DFT results

With GGA-PBEsol, we obtain for Be12Cr [I4/mmm] (on the lattice of Be12Ta) a mean nearest-neighbor separation of 2.173 Å and a ⟨dNN⟩ (Cr site, 20-fold coordination) of 2.656 Å.
Calculations on SnSi2GeO8 [C2] (+3.6% uniaxial strain along [010], other dimensions held) with GGA-PBEsol yield a mean nearest-neighbor separation of 1.666 Å, a smallest first-neighbour distance of oxygen of 1.629 Å and a d_max from O to its first coordination shell of 1.745 Å.
Calculations on Ga4PSb3 [P-4m2, #115] (with the lattice vectors of In4PSb3) with GGA-PBEsol yield a mean nearest-neighbor separation of 2.734 Å and a ⟨dNN⟩ (Ga site, 4-fold coordination) of 2.757 Å.
With GGA-PBEsol, we obtain for TaNi3Cu3Ga [Pmmm, #47] (-2.4% uniaxial deformation along [100], cell otherwise fixed) a mean nearest-neighbor separation of 2.454 Å, a smallest first-neighbour distance of gallium of 2.442 Å and a d_max from Ga to its first coordination shell of 2.632 Å.